1. silicon(IV) oxide (SiO$_{2}$) [No. 4], (100) slab, 13.0 Å slab: r²SCAN EA 4.53 eV [lab value: SiO2 (phase not stated): electron affinity = 0.9 eV]